Simulation summary

PBE+D3(BJ) gives a sheet of CdHgBr4 (+1.6% uniaxial strain in its plane, at right angles to a shortest lattice vector) an ionization potential of 7.05 eV. LDA+U predicts that a sheet of NiClI (+1% biaxial strain in its plane) (remark: doubtful) has an ionization potential of 6.35 eV. HSE06@PBE predicts that a sheet of SnBiInTe4 (remark: doubtful) has an ionization potential of 5.06 eV. PBE predicts that a sheet of MgCdCl4 (on the lattice of MgZnCl4) has an ionization potential of 7.80 eV. HSE06@PBE predicts that a sheet of MoS2 (-1.2% biaxial strain in its plane) has an ionization potential of 5.99 eV. PBE predicts that a sheet of ZrPtS4 has an ionization potential of 6.09 eV. PBEsol predicts that a sheet of BiSb3Te6 has an ionization potential of 5.05 eV. rev-vdW-DF2 gives a sheet of ordered W0.5Mo0.5S2 an ionization potential of 6.00 eV. PBE predicts that a sheet of ordered WS0.5Se1.5 (+3% in-plane uniaxial strain perpendicular to the shortest lattice vector, other dimensions fixed) (remark: doubtful) has an ionization potential of 5.13 eV. PBE gives a sheet of GeBi2S2Te2 (+3.2% uniaxial strain in its plane, at right angles to a shortest lattice vector, other dimensions held) (remark: doubtful) an ionization potential of 5.63 eV. HSE06@PBE gives a sheet of ZrSSe an ionization potential of 6.14 eV. PBEsol predicts that a sheet of Zr3Se4S2 has an ionization potential of 5.77 eV. revTPSS predicts that a sheet of ordered W0.75Mo0.25S1.75Te0.25 (remark: doubtful) has an ionization potential of 5.31 eV. PBE predicts that a sheet of VCrCl6 (vanadium chromium chloride) (uniaxially strained in-plane by -0.5%, normal to a shortest lattice vector) has an ionization potential of 6.04 eV. PBEsol gives a sheet of Sn3ZnO4 (tin zinc oxide) (+1.5% equibiaxial in-plane strain) (remark: doubtful) an ionization potential of 5.28 eV. PBEsol predicts that a sheet of GeBi2Te4 has an ionization potential of 5.16 eV. HSE03 predicts that a sheet of tungsten dioxide (WO2) has an ionization potential of 6.90 eV. PBEsol gives a sheet of Cr2F3Cl3 (remark: doubtful) an ionization potential of 6.21 eV. PBEsol predicts that a sheet of ScInSTe2 (+2% equibiaxial in-plane strain) (remark: doubtful) has an ionization potential of 5.19 eV. r2SCAN gives a sheet of BaGeO2 (with the lattice vectors of PbGeO2) an ionization potential of 3.17 eV. PBEsol gives a sheet of ScTeCl (uniaxially strained by +1% along a shortest lattice vector) an ionization potential of 6.95 eV. PBE gives a sheet of tin diselenide (SnSe2) (with the lattice vectors of SnS2) an ionization potential of 5.58 eV. rVV10 predicts that a sheet of PbSn3O4 (lead tin oxide) (remark: doubtful) has an ionization potential of 5.38 eV. HSE06 gives a sheet of ordered WS1.5Se0.5 (remark: doubtful) an ionization potential of 6.11 eV.